Calculated properties

r2SCANh run on SmHS (space group P63/mmc) finished: ΔEf = -1.83 eV/atom
r2SCAN run on tetragonal BaFe2Sb2 (space group #139) finished: ΔEf = -0.41 eV/atom
r2SCAN+rVV10 run on orthorhombic KBa2Ag3Te6 (space group #71) finished: ΔEf = -0.95 eV/atom
r2SCAN run on orthorhombic MnPtGe (space group #62) finished: ΔEf = -0.48 eV/atom
r2SCAN run on triclinic ordered LiW2O4I1.5Br3.5 (space group #2) finished: ΔEf = -1.50 eV/atom
r2SCAN+rVV10 run on triclinic ordered Hf0.875Zr0.125O2 (space group #1) finished: ΔEf = -3.84 eV/atom
r2SCAN run on tetragonal LiAgGa2Se4 (space group #82) finished: ΔEf = -0.80 eV/atom
r2SCAN+rVV10 run on tetragonal Pb2PoTe (space group #123) finished: ΔEf = -0.41 eV/atom